First-principles data

Task: estimate the MACE-MPA-0 (machine-learned potential) result for CMo2 in P-3m1.
Answer: volume 12.4 Å³ per atom

Task: estimate the r²SCAN+rVV10 result for stannite-type CuMn2InSe4 in I-42m.
Answer: volume 24.3 Å³ per atom

Q: What does DFT-r2SCAN give for InGa2P3 in I-4m2 (at 2 GPa) (remark: without LO-TO splitting)?
A: The highest zone-center phonon is 374 cm⁻¹.

Task: estimate the optB88-vdW result for Zr6Al2GaC3 in C2/m (-2% biaxial strain in the (001) plane).
Answer: density of states within about 0.4 eV of the Fermi level 0.433 states/eV per atom

Task: estimate the DFT-r2SCAN result for CsRbAgSb in P21/m.
Answer: hole mass (harmonic mean over directions) 1.923 m_e

Task: estimate the DFT-PBEsol result for V2Ru in P-3m1.
Answer: lowest optical phonon at the zone centre (negative if imaginary) 205.3 cm⁻¹

Task: estimate the DFT-PBEsol result for FeMnNi in I4mm (in the FePdNi lattice).
Answer: magnetic moment 2.20 μB per atom

Task: estimate the r²SCAN+SOC result for V3Zn in P4/mmm.
Answer: formation energy -0.02 eV per atom